{"compound": "A15 PdV3", "space_group": "Pm-3n", "system": "Ag atom occupying a vanadium lattice site (Ag_{V}), on 1 of 24 sublattice sites", "method": "BEEF-vdW", "density of states within about 0.4 eV of the Fermi level [states/eV per atom]": 1.268}
{"compound": "rhombohedral barium thallium niobium oxide (Ba2TlNbO6)", "space_group": "R-3", "system": "neutral O monovacancy (V_{O}), 30-atom supercell", "method": "HSE", "calculated widest gap near the Fermi level [eV]": 2.960, "calculated gap between filled and empty levels [eV]": 2.960}
{"compound": "monoclinic ZrSn4GeS12", "space_group": "C2/m", "method": "vdW-DF", "remark": "doubtful: it includes the strain energy of another functional's geometry", "energy of mixing from Sn2GeS6 and Sn2ZrS6 in the P-3m1 structure [meV/atom]": 21.62}
{"compound": "1T-SiTe2", "system": "Re atom occupying a Si lattice site (Re_{Si}), Re doping level: 11.1%", "method": "OFR2", "density of states within about 0.4 eV of the Fermi level [states/eV per atom]": 0.547}